Calculated properties

hydroxylated (0001) surface of α-Al2O3 with a bridging OH density of 15.3 nm⁻², surface O atom (bonded to H and 2 Al, and to W of the adsorbate; donating 2 H bonds to O; level with the adsorbate-free surface's top heavy atom; one of 2 alike) beside the adsorbed product of the step O-H* + W(NtBu)2(NMe2)2 → O-W(NtBu)2(NMe2)* + HNMe2, θ = 0.73 nm⁻² | r²SCAN on r²SCAN+rVV10 geometries (remark: the product may have lower forms) | ground-state Bader charge of O: -1.50 e | Q_Bader of O (final state, incl. core-hole charge): -1.11 e | spread of initial-state O 1s binding-energy shifts over like sites (maximum minus minimum): 0.23 eV
α-cristobalite SiO2(101) slab with single (Q3) silanols at a coverage of 4.9 nm⁻², surface O atom (bonded to Si, and to Fe of the adsorbate; 0.3 Å below the adsorbate-free surface's top heavy atom) beside the adsorbed product of the step O-Fe(C5H5)* + HCOOH → O-Fe(O2CH)* + CpH (earlier: FeCp2 binds at O-H and loses Cp as CpH), θ = 0.61 nm⁻² | r²SCAN on r²SCAN+rVV10 geometries (remark: the product may have lower forms; less sure, as electrons probably drifted into a level that the hole pulls down) | Q_Bader of O (final state, incl. core-hole charge): -0.84 e
hydroxyl-covered monoclinic HfO2(001) with a bridging OH density of 7.6 × 10¹⁴ cm⁻², surface O atom (bonded to 2 Hf; accepting an H bond from O; 0.7 Å below the adsorbate-free surface's top heavy atom) beside reacted HBr (split into Br (on Hf) and H (on O)), θ = 0.95 nm⁻² | r²SCAN on r²SCAN+rVV10 geometries (remark: other products may be lower) | ground-state Bader charge of O: -1.28 e | Q_Bader of O (final state, incl. core-hole charge): -0.77 e
ordered Hf0.5Zr0.5O2 (No. 7), defect pair of aluminum substituting for zirconium and lanthanum substituting for hafnium (Al(Zr)–La(Hf)), polar orthorhombic phase, alternating Hf/Zr (001) layers, charge state -2 | r²SCAN | average Bader charge of 2 O atoms 3.1 Å from the defect center (higher-valued of 2 types at that distance): -1.34 e | atoms-in-molecules (AIM) charge of one oxygen atom 3.2 Å from the defect's center: -1.32 e | atoms-in-molecules (AIM) charge of one oxygen atom 3.4 Å from the defect's center: -1.43 e | atoms-in-molecules (AIM) charge of one oxygen atom 3.6 Å from the defect's center: -1.42 e | atoms-in-molecules (AIM) charge of one hafnium atom 3.6 Å from the defect's center: 2.62 e | atoms-in-molecules (AIM) charge of one oxygen atom 4.0 Å from the defect's center: -1.33 e
monoclinic zirconia (No. 14), defect pair of silicon substituting for zirconium and tantalum substituting for zirconium (Si(Zr)–Ta(Zr)), charge +1, atom: O with 1 Si at 1.69 Å and 3 Zr at 2.41 to 2.84 Å, 1.7 Å from the defect | r²SCAN | ground-state Bader charge of O: -1.52 e | shift in the QTAIM atomic charge of O from its value in the defect-free crystal: -0.16 e
β-Ga2O3 (C2/m), In on Ga's site next to Si on Ga's site, charge +1, on the Ga site with 6 O at 1.94 to 2.07 Å and the Ga site with 4 O at 1.84 to 1.87 Å | r²SCAN | atoms-in-molecules (AIM) charge of one oxygen atom 0.9 Å from the defect's center: -1.48 e | atoms-in-molecules (AIM) charge of one oxygen atom 2.2 Å from the defect's center: -1.48 e | atoms-in-molecules (AIM) charge of one oxygen atom 2.3 Å from the defect's center: -1.29 e | atoms-in-molecules (AIM) charge of one oxygen atom 2.4 Å from the defect's center: -1.30 e | Bader charge of one Ga atom 2.8 Å from the defect center (lower value of the 2 types at that distance): 1.92 e | Ga QTAIM charge (single atom, 2.8 Å from the defect centre, higher-valued of 2 site types there): 2.00 e
pristine hexagonal La2O3(0001), surface O atom (bonded to Mo of the adsorbate; 3.6 Å above the adsorbate-free surface's top heavy atom) beside reacted MoF6 (split into F5MoO (with O from the slab, on La) and F (on La)), θ = 0.83 nm⁻² | r²SCAN on r²SCAN+rVV10 geometries (remark: other products may be lower) | ground-state Bader charge of O: -0.69 e